formula	space group	method	calculated band gap [eV]
InAlO₃	Pm3̄m	HSEsol	0.00
MgCaZnO₃	P3m1	HSE03	3.31